First-principles data

Q: What does ωB97M-V//ωB97X-D3(BJ) give for the gas-phase dissociation InH2(OEt) → InH2 + OEt (remark: not checked against measurements; a structure keeps a stray imaginary mode)?
A: The bond dissociation energy at 0 K is 3.28 eV.

Task: estimate the ωB97M-V//ωB97X-D3(BJ) result for the reaction RuF3(g) → RuF2(g) + F(g) (remark: not checked against measurements).
Answer: bond dissociation energy at 0 K 3.19 eV

Q: What does PBE0-D3(BJ)//ωB97X-D3(BJ) give for the reaction InFBr(g) → InBr(g) + F(g) (remark: not checked against measurements)?
A: The bond dissociation energy at 0 K is 2.73 eV.

Task: estimate the ωB97M-V//ωB97X-D3(BJ) result for the gas-phase dissociation SiCl3(OH) → SiCl3 + OH (remark: not checked against measurements).
Answer: bond dissociation energy at 0 K 5.56 eV

Task: estimate the B2GP-PLYP-D3(BJ)//ωB97X-D3(BJ) result for the reaction AlO2(g) → AlO(g) + O(g) (remark: not checked against measurements).
Answer: bond dissociation energy at 0 K 3.91 eV

Task: estimate the ωB97M-V//ωB97X-D3(BJ) result for the reaction ZrH2F(g) → ZrH2(g) + F(g) (remark: not checked against measurements).
Answer: bond dissociation energy at 0 K 6.93 eV

Q: What does ωB97M-V//ωB97X-D3(BJ) give for the gas-phase dissociation WO2(OMe) → WO2 + OCH3 (remark: not checked against measurements; spin-contaminated)?
A: The bond dissociation energy at 0 K is 4.85 eV.

Q: What does CCSD(T)//ωB97X-D3(BJ) give for the gas-phase dissociation TiOF → TiO + F (remark: not checked against measurements; some of this molecule's thresholds have a large triples correction)?
A: The bond dissociation energy at 0 K is 5.91 eV.